DFT results

vdW-DF2 gives PbSi7C8 [F-43m, #216] an energy of formation of 0.08 eV/atom.

DFT-HSE06 predicts that MoCuAl [Imma, #74] (remark: doubtful: it includes the strain energy of another functional's geometry) has an energy of formation of -0.14 eV/atom.

PET-MAD-S 1.6 (machine-learned potential) gives SrWF6 [P312, #149] an energy of formation of -3.11 eV/atom.

DFT-PBEsol gives Si2MoWO10 [P-1, #2] an energy of formation of -2.34 eV/atom.

r2SCAN+SOC predicts that VMoN [P4/nmm, #129] has an energy of formation of -0.75 eV/atom.

revTPSS gives SrMgAsH [P3m1, #156] an energy of formation of -0.88 eV/atom.

r2SCAN+D3(BJ) gives Ba2LaTaSe6 [R-3, #148] an energy of formation of -1.80 eV/atom.

PET-MAD-S 1.6+D3(BJ) (machine-learned potential) gives LiTaRuSn [F-43m, #216] an energy of formation of -0.38 eV/atom.